{"formula": "low-density amorphous structure of InGaZnO4 at 5.53 grams per cubic centimetre", "case": "O atom (bonded to 1 In, 1 Ga and 2 Zn; 2.80 Å from the defect) at an O vacancy holding one H (charge +1; as H on metal; the missing O was bonded to 1 Ga and 3 Zn; nearest metals Ga at 1.9 Å, Zn at 2.1 Å, Zn at 2.7 Å, Zn at 3.3 Å and Zn at 3.4 Å)", "xc": "DFT-r2SCAN", "remark": "such values missed their lab check; a learned potential made the glass", "quadrupole coupling C_Q of ¹⁷O [MHz]": 1.62, "field-gradient asymmetry η": 0.64}
{"formula": "amorphous oxide with a metal composition of In:Ga:Zn = 2:1:2", "case": "O atom (bonded to 2 In and 2 Zn; 3.09 Å from the defect) at interstitial H (charge +1; as a hydroxyl; nearest metals In at 2.5 Å, Zn at 2.7 Å, In at 2.8 Å, Ga at 2.9 Å and In at 3.1 Å)", "xc": "DFT-r2SCAN", "remark": "such values missed their lab check; a learned potential made the glass", "quadrupole coupling C_Q of ¹⁷O [MHz]": -2.65, "field-gradient asymmetry η": 0.49}
{"formula": "amorphous In-Ga-Zn oxide (In:Ga:Zn = 4:1:1)", "case": "O atom (bonded to 3 In and 1 Ga; 3.88 Å from the defect) at an O vacancy holding one H (charge -1; as H on metal; the missing O was bonded to 3 In and 1 Ga; nearest metals In at 1.6 Å, In at 1.7 Å, In at 2.5 Å, In at 3.3 Å and In at 3.4 Å)", "xc": "LAK on r2SCAN geometries", "remark": "such values missed their lab check; a learned potential made the glass; it may ionize in a larger cell; metals trap two of the electrons, and in HSE06 such forms are almost never as stable as charge +1", "quadrupole coupling C_Q of ¹⁷O [MHz]": 3.93}
{"formula": "non-crystalline In-Zn oxide of metal composition In:Zn = 1:3", "case": "O atom (bonded to 1 In and 2 Zn; 2.80 Å from the defect) at interstitial H (charge -1; as H on metal; nearest metals Zn at 1.8 Å, Zn at 1.9 Å, In at 2.1 Å, Zn at 2.9 Å and Zn at 3.0 Å)", "xc": "HSE06 on r2SCAN geometries", "remark": "such values missed their lab check; a learned potential made the glass; usually not the lowest form at this charge", "quadrupole coupling C_Q of ¹⁷O [MHz]": 4.19}
{"formula": "non-crystalline In-Ga oxide of metal composition In:Ga = 1:5", "case": "O atom (bonded to 3 Ga; 3.41 Å from the defect) at interstitial H (charge -1; as H on metal; nearest metals Ga at 1.5 Å, Ga at 2.8 Å, Ga at 3.1 Å, Ga at 3.3 Å and In at 3.4 Å)", "xc": "HSE06 on r2SCAN geometries", "remark": "such values missed their lab check; a learned potential made the glass; usually not the lowest form at this charge", "quadrupole coupling C_Q of ¹⁷O [MHz]": 3.77}
{"formula": "amorphous In-Ga oxide (In:Ga = 1:2)", "case": "O atom (of a hydroxyl; neighbours Ga at 1.95 Å (which has 5 O), In at 2.29 Å (5 O); H at 0.972 Å; 0.97 Å from the defect) at interstitial H (charge -1; as a hydroxyl; nearest metals Ga at 2.4 Å, In at 2.5 Å, In at 2.8 Å, Ga at 2.9 Å and Ga at 3.0 Å)", "xc": "LAK on r2SCAN geometries", "remark": "such values missed their lab check; a learned potential made the glass; it may ionize in a larger cell; metals trap two of the electrons, and in HSE06 such forms are almost never as stable as charge +1", "quadrupole coupling C_Q of ¹⁷O [MHz]": -5.94, "field-gradient asymmetry η": 0.39}
{"formula": "amorphous oxide with a metal composition of In:Ga:Zn = 2:1:1", "case": "O atom (bonded to 3 In and 1 Zn; 3.82 Å from the defect) at an O vacancy (charge +2; the missing O was bonded to 1 In and 2 Ga; nearest metals In at 2.0 Å, Ga at 2.6 Å, Ga at 2.7 Å, Zn at 3.1 Å and Zn at 3.3 Å)", "xc": "HSE06 on r2SCAN geometries", "remark": "such values missed their lab check; a learned potential made the glass; the sign means little, as η is near 1", "quadrupole coupling C_Q of ¹⁷O [MHz]": 2.67}
{"formula": "amorphous oxide with a metal composition of In:Ga:Zn = 4:2:3", "case": "O atom (bonded to 3 In and 1 Zn at 1.91 to 2.25 Å), non-defective cell, melt-quench realization 6", "xc": "DFT-r2SCAN", "remark": "such values missed their lab check; a learned potential made the glass", "quadrupole coupling C_Q of ¹⁷O [MHz]": 1.93, "field-gradient asymmetry η": 0.78}
{"formula": "amorphous oxide with a metal composition of In:Ga:Zn = 1:2:1", "case": "O atom (bonded to 1 In and 2 Ga at 1.80 to 2.16 Å), non-defective cell, melt-quench realization 4", "xc": "LAK on r2SCAN geometries", "remark": "such values missed their lab check; a learned potential made the glass", "quadrupole coupling C_Q of ¹⁷O [MHz]": 5.96}
{"formula": "amorphous In-Ga-Zn oxide (In:Ga:Zn = 3:2:1)", "case": "O atom (bonded to 3 In and 1 Zn at 2.01 to 2.23 Å), defect-free, quenched sample 2", "xc": "DFT-r2SCAN", "remark": "such values missed their lab check; a learned potential made the glass", "quadrupole coupling C_Q of ¹⁷O [MHz]": 3.97, "field-gradient asymmetry η": 0.22}
{"formula": "non-crystalline In-Zn oxide of metal composition In:Zn = 1:1", "case": "O atom (bonded to 3 In and 1 Zn; 3.79 Å from the defect) at an O vacancy (charge 0; the missing O was bonded to 1 In and 3 Zn; nearest metals Zn at 1.4 Å, Zn at 1.8 Å, Zn at 1.9 Å, In at 2.3 Å and Zn at 3.0 Å)", "xc": "LAK on r2SCAN geometries", "remark": "such values missed their lab check; a learned potential made the glass", "quadrupole coupling C_Q of ¹⁷O [MHz]": 1.63}
{"formula": "non-crystalline Ga-Zn oxide of metal composition Ga:Zn = 5:1", "case": "O atom (bonded to 1 Ga and 2 Zn; 3.45 Å from the defect) at an O vacancy holding two H (charge +2; as one H on metal and a hydroxyl; the missing O was bonded to 2 Ga and 2 Zn; nearest metals Ga at 1.8 Å, Zn at 2.2 Å, Ga at 2.3 Å, Zn at 2.5 Å and Ga at 3.2 Å)", "xc": "HSE06 on r2SCAN geometries", "remark": "such values missed their lab check; a learned potential made the glass", "quadrupole coupling C_Q of ¹⁷O [MHz]": 4.74}